Crystal & Space group & System & Functional & Remark & ²⁷Al nuclear quadrupole coupling constant (NQCC) [MHz] & net unpaired spin inside the atomic Voronoi polyhedron [electrons] \\
\hline
wurtzite AlN & - & P_Al defect, charge +1, spin 1/2, about Cs symmetry, nucleus: Al with 4 N at 1.87 to 1.95 Å, 3.13 Å from the atom with the most spin, mean of 2 alike & r2SCAN on HSE06 geometries & this charge is never the stable one & 7.56 & 0.012 \\
α-Al2O3 & R-3c & Sb on Al's site, charge -3, spin 1/2, about C1 symmetry, nucleus: Al with 6 O at 1.86 to 2.06 Å, 2.75 Å from the atom with the most spin & DD-PBE0 on HSE06 geometries & this charge is never the stable one & 4.31 & 0.092 \\